Calculated properties

When orthorhombic Mg2Pt3Al (space group Cmmm) is calculated with BEEF-vdW, the N(E) within ~0.4 eV of E_F is 0.286 states/eV per atom.